First-principles data

α-cristobalite SiO2(101) with a single-silanol surface concentration of 4.9 × 10¹⁴ cm⁻², reaction In-O-H* + SiH3(NiPr2) → In-O-SiH3* + HNiPr2 (next cycle's ligand exchange; following O-H* + InMe3 → O-InMe2* + CH4 and then O-InMe2* + H2O → O-InMe(OH)* + CH4 and then O-InMe(OH)* + H2O → O-In(OH)2* + CH4; the grafted In is bonded to one O and one OH of the surface), cell area 1.63 nm²
functional: RPBE//r2SCAN+rVV10
remark: r2SCAN+rVV10 missed its lab check on barriers; a barrierless path may exist; a lower path may exist; the starting surface has a lower form
activation energy Ea measured from the adsorbed state: 0.19 eV
saddle-point energy relative to the reactant asymptote: 0.93 eV